Q: What does HSE06+D3(BJ) give for monoclinic SOBr2 (#11)?
A: The mean atomic volume is 26.8 Å^3/atom.